Q: What does PBE give for a nanosheet of BiAgCl4?
A: The electron affinity (EA) is 4.8 eV.

Q: What does MACE-MPA-0 (machine-learned potential) give for HfZr2TiN4 (space group Pmm2) (+3% biaxial strain in the (001) plane, other dimensions held)?
A: The total energy per atom referenced to zero strain is 36.28 meV/atom and the mean in-plane stress (negative in compression) is 15.71 GPa.